DFT results

Crystal	Case	Functional	Remark	Result
reaction Rh(CH3CH(CH2)CH3)(PF3)2* → Rh(CH3C(CH2)CH3)(PF3)2* + H* on Al/Rh-terminated RhAl(110)	-	optB88-vdW//rev-vdW-DF2	this method puts whole depositions too far uphill; a bond is so stretched that an adsorbate may be little more than its pieces	reaction energy relative to isolated adsorbed species, without coadsorbate interactions -0.32 eV
GaN (wurtzite), Sc content 41.7% of cation sites	(0001) film at -1% biaxial strain, one quasi-random Ga28Sc20N48 cell, lowest unconstrained path found for polarization reversal in 48 formula units	r²SCAN+rVV10	-	VTS per cation 24.99 Å^3; c/a ratio at the transition state 1.606; theoretical bandgap energy (at the transition state) 2.74 eV